Simulation summary

h-BN [P63/mmc], interstitial Al, with the pure elements as reservoirs by HSE06 hybrid DFT (remark: a lower state may be missing; not checked against measurements) -> E_form (E_F at midgap) 5.27 eV, defect charge state q (E_F at midgap) 1 e, formation energy at the VBM for charge state +3 -0.80 eV, formation energy at the VBM for charge state +1 2.51 eV, formation energy at the VBM for charge state 0 6.66 eV, formation energy at the VBM for charge state -1 11.14 eV